Computed values

amorphous InGaZnO4 of low density (5.24 g/cm³), O atom (bonded to 2 In and 1 Ga; 2.88 Å from the defect) at interstitial H (charge -1; as a hydroxyl; nearest metals Ga at 2.5 Å, In at 2.8 Å, Zn at 3.1 Å, Ga at 3.2 Å and Zn at 5.4 Å) by r²SCAN (remark: such values missed their lab check; a learned potential made the glass; it may ionize in a larger cell; metals trap two of the electrons, and in HSE06 such forms are almost never as stable as charge +1; includes a lasting rearrangement of the glass) -> electric quadrupole coupling constant C_Q of the O-17 nucleus 4.00 MHz, η_Q 0.63